Simulation summary

## Mn2Sc2O7(110) surface [#227], terminated by a half layer of O, with a half layer of MnSc, a half layer of O and MnScO3 beneath
r2SCAN+U results
γ_surf: 1.5 J m-2

## NiPtIrO6 [#163]
r2SCAN results
closest Ir–O contact distance: 1.94 angstrom
closest Pt–O contact distance: 1.99 angstrom
closest Ni–O contact distance: 2.06 angstrom

## Ag2InAlSe4 [#82], H(i), at the defect's most favorable μ limit
r2SCAN+rVV10 with HSE06 band edges results
midgap formation energy: 1.45 eV

## Mn5GaSe8(111) surface [#216], terminated by a half layer of Se, with Se and 3 Mn beneath and, on the other side, terminated by a half layer of Se, with Ga beneath
r2SCAN results
γ_avg: 0.54 J m-2
mean tensile surface stress averaged over in-plane directions: 0.6 N/m